PBEsol predicts that trigonal cadmium mercury zinc selenide (Cd2Hg3Zn3Se8) [No. 156] has an elastic stiffness c44 of 15.22 GPa, a Poisson's ratio (Voigt–Reuss–Hill average) of 0.356, a polycrystalline P-wave velocity of 3.435 km s⁻¹, a polycrystalline shear wave velocity of 1.624 km s⁻¹ and a θD^el of 183.3 K. PBEsol gives tetragonal lanthanum silver tungsten oxide (LaAgW2O8) [No. 82] an elastic stiffness c44 of 14.67 GPa, a max. Γ phonon freq. (computed cell) of 903.3 cm^-1, a Poisson's ratio (Voigt–Reuss–Hill average) of 0.378, a polycrystalline P-wave velocity of 3.818 km s⁻¹, a polycrystalline shear wave velocity of 1.691 km s⁻¹ and a θD^el of 237.5 K. MACE-MPA-0 (machine-learned potential) predicts that tetragonal titanium gallium silicide (Ti4GaSi) [No. 97] has an elastic stiffness c44 of 62.70 GPa, a Poisson's ratio (Voigt–Reuss–Hill average) of 0.328, a polycrystalline P-wave velocity of 6.578 km s⁻¹, a polycrystalline shear wave velocity of 3.328 km s⁻¹ and a θD^el of 441.5 K. PET-OMat-S (machine-learned potential) predicts that rhombohedral YNaSSe [No. 160] has an elastic stiffness c44 of 20.41 GPa, a Poisson's ratio (Voigt–Reuss–Hill average) of 0.240, a polycrystalline P-wave velocity of 4.461 km s⁻¹, a polycrystalline shear wave velocity of 2.608 km s⁻¹ and a θD^el of 296.7 K. PBEsol gives TiRhCuAl [F-43m] an elastic stiffness c44 of 94.20 GPa, an isotropically averaged Drude plasma energy of 3.773 eV, a ⟨ρλ⟩ (orientational average) of 10.63 10⁻¹⁶ Ω m², a Poisson's ratio (Voigt–Reuss–Hill average) of 0.359, a polycrystalline P-wave velocity of 5.865 km s⁻¹ and a polycrystalline shear wave velocity of 2.747 km s⁻¹. PET-OMat-S (machine-learned potential) predicts that ZrMo4VN6 [R3] has an elastic stiffness c44 of 151.7 GPa, a Poisson's ratio (Voigt–Reuss–Hill average) of 0.291, a polycrystalline P-wave velocity of 7.772 km s⁻¹, a polycrystalline shear wave velocity of 4.221 km s⁻¹ and a θD^el of 647.9 K. PET-MAD-S 1.6 (machine-learned potential) gives trigonal rubidium lithium aluminum fluoride (Rb2LiAlF6) [No. 164] an elastic stiffness c44 of 5.65 GPa and a Poisson's ratio (Voigt–Reuss–Hill average) of 0.309. SevenNet-0 (machine-learned potential) gives rhombohedral lead cadmium sulfide (PbCd5S6) [No. 146] an elastic stiffness c44 of 11.43 GPa, a Poisson's ratio (Voigt–Reuss–Hill average) of 0.382, a polycrystalline P-wave velocity of 3.630 km s⁻¹, a polycrystalline shear wave velocity of 1.585 km s⁻¹ and a θD^el of 176.3 K.